Simulation summary

Within SevenNet-l3i5 (machine-learned potential), ordered RhSbSe0.25S0.75 (R3, rhombohedral) (+1.5% biaxial strain parallel to (0001)) is found to have a strain energy per atom of 3.586 meV per atom and an average in-plane stress (tensile positive) of 2.006 GPa.

Within GLLB-SC, ordered Sn0.25Ge0.75O2 (C2/m, monoclinic) (uniaxial strain ε = -1% along [100]) is found to have an effective mass of electrons of 0.26 mₑ.

Within r2SCAN, RhPd5 (Cmmm, orthorhombic) is found to have a K_0 of 199 GPa.

Au2InBi (P4/mmm, tetragonal) (uniaxial strain ε = -1.5% along [100]) was studied in PBEsol, where its cell volume per atom equals 23.8 Å^3/atom.

GdNb2Al4 (I4/mmm) was studied in PET-OMat-S (machine-learned potential), where its formation energy from the elements equals -0.41 eV per atom.

Within OFR2, stannite copper zinc germanium selenide (+2% biaxial strain parallel to (100)) is found to have a strain energy per atom of 3.432 meV per atom and an average in-plane stress (tensile positive) of 1.502 GPa.

Within HSE06, Li2BaSiSTeSe2 (Cm) is found to have a cell volume per atom of 26.0 Å^3/atom.

Ti3Nb2C4 (C2/m) was studied in PBEsol+DMFT, where its largest long-lived d-shell local moment in the paramagnetic state equals 0.092 Bohr magnetons, its largest unscreened (instantaneous) d-shell local moment equals 1.671 Bohr magnetons and its mass enhancement m*/m equals 1.080.